[DFT (LDA)] ScGeSbTe4 in F222, I-4m2 order (remark: doubtful: it includes the strain energy of another functional's geometry): energy relative to the ordered F222 structure = 35.19 meV/atom